Computed values

compound & symmetry & system & functional & remark & electronic density of states near the Fermi level (within about 0.4 eV) [states/eV per atom] \\
\hline
rhombohedral Zr$_3$TaC$_2$N$_2$ & R$\bar{3}$m & - & r²SCAN+SOC & - & 0.291 \\
rhombohedral Ir$_{12}$Te$_{31}$Se & R3 & - & PBEsol & - & 0.326 \\
YCoGe & P4/nmm & - & HISS & - & 0.275 \\
trigonal Nb$_2$CSe$_2$ & P$\bar{3}$m1 & - & r²SCAN+SOC & - & 0.249 \\
trigonal ScZrSnC & P$\bar{3}$m1 & substitutional Nb on the Sc site, 1 in 8 & SOGGA & doubtful: the average over energy may be far from the value at the Fermi level itself, and can even change the other way & 0.409 \\
Nb2VSi2 & P4/mbm & neutral C interstitial, 30-atom cell & AM05 & - & 0.703 \\
tetragonal YRu$_2$Zn$_2$C & P4/mmm & - & r²SCAN+D3(BJ)-ATM+SOC & - & 0.442 \\
Zr4Ag4Si5Ge3 & I-42m & - & SOGGA & - & 0.400 \\